Simulation summary

With PBEsol, we obtain for Nb2Mo2AgCu3 in P4mm, #99 an energy of formation of 0.23 eV per atom.
With MACE-MPA-0+D3(BJ) (machine-learned potential), we obtain for AlGa3Te3Se in Cm, #8 a bulk modulus of 34 GPa.
Calculations on InGa3AsP3 in Amm2 with PBEsol yield a volume of 22.0 Å³ per atom.
With PBEsol, we obtain for MgH2 in Pnma, #62 an elastic Debye temperature of 711.0 K.
With r2SCAN, we obtain for YGaBr6 in Fm-3m (remark: doubtful) a hole mass (harmonic mean over directions) of 1.216 m_e.
With N12, we obtain for BiAs7Te12 in Pm (remark: doubtful: it includes the strain energy of another functional's geometry) an energy of formation of 0.00 eV per atom.
With r²SCAN+D3(BJ), we obtain for ZrTiSe2Te2 in P3m1, #156 (at 3 GPa) a volume of 24.4 Å³ per atom.
Calculations on CrRuIr2 in P4/mmm (on the lattice of NbRuIr2) with HSE06 (remark: doubtful) yield a theoretical band gap of 0.00 eV.
Calculations on C6HBr2N3O6 in C2 (at 4.5 GPa) with PET-MAD-S 1.6+D3(BJ) (machine-learned potential) (remark: without LO-TO splitting) yield a top optical phonon of 3260 cm⁻¹.
Calculations on WCu3 in Pmmn, #59 (on the lattice of WNi3) with r2SCAN yield a mean distance to the nearest neighbour of 2.439 Å and a mean distance from the Cu site to its 12 nearest neighbours of 2.536 Å.
With SevenNet-0 (machine-learned potential), we obtain for Ni6Zn2N in P4/mmm, #123 a bulk modulus of 190 GPa.
With r2SCAN, we obtain for YGa in Cmcm, #63 a bulk modulus of 72 GPa.